Calculations on initially unpassivated palladium (100) surface with chlorine adsorbed to an areal density of 3.3 atoms/nm² (lateral cell area of 1.21 nm²) with rev-vdW-DF2//r²SCAN+rVV10 (remark: its electronic state is in doubt; r2SCAN+rVV10 missed its lab check on level shifts; r2SCAN+rVV10's magnetism here may be an artefact) yield a work function (WF) of 5.42 eV and a Φ(modified) − Φ(unmodified) of 0.03 eV.
Calculations on Cl trapped at a vacancy of Ni in Ni2Al3 (space group P-3m1) (Cl next to 4 Al, including the vacancy's formation, Cl taken from Cl2 gas, removed Ni referred to the pure element) with r²SCAN (remark: not checked against measurements) yield an E_sol (no ZPE) of 2.64 eV and a dissolution energy including zero-point vibrational energy of 2.66 eV.
With r²SCAN + T-matrix and Boltzmann transport, we obtain for a Fe-on-Hf substitution (Fe_Hf) in m-hafnia (q=-2, 4 unpaired e⁻, no carrier–phonon scattering, n_def = 1×10²⁰ cm⁻³, a<b<c) (remark: this method missed its lab check on dopants that give free carriers; the defect's scattering is probably a little low; leaves out scattering by the defect's spin or reorientation; the host's anharmonic force constants fit less well than usual) an a-axis phonon thermal conductivity at room temperature of 11.3 W/m·K, a κph (∥ b, T = 300 K) of 12.5 W/m·K and a κph (⊥ ab, T = 300 K) of 9.75 W/m·K.
With HSE06 on r²SCAN+rVV10 geometries, we obtain for Be/Si co-doped zinc-blende AlN (16.7% Be and 16.7% Si, as fractions of cation sites) (cell and ions relaxed to zero stress, single Al32Be8Si8N48 SQS cell) (remark: this method missed its lab check) a calculated band-gap energy (counting any defect levels) of 4.05 eV.